GGA-PBEsol run on KTlTe in Pnma (remark: without LO-TO splitting) finished: ω_max(Γ) = 130 1/cm
GGA-PBE run on CaPd2As2 in I4/mmm, +2% biaxial strain in the (001) plane (remark: without LO-TO splitting) finished: ω_max(Γ) = 223 1/cm
CHGNet 0.3.0 (machine-learned potential) run on ordered Ge0.625Si0.375 in P3m1, -0.8% uniaxial strain along [11-20] (remark: without LO-TO splitting) finished: ω_max(Γ) = 363 1/cm
PET-OMat-S (machine-learned potential) run on Al2AsSb in R3m (remark: without LO-TO splitting) finished: ω_max(Γ) = 349 1/cm